First-principles data

- D022 titanium trialuminide, 9 GPa: PET-OMat-S (machine-learned potential) lowest zone-centre optic mode frequency (negative when imaginary) 232.2 cm-1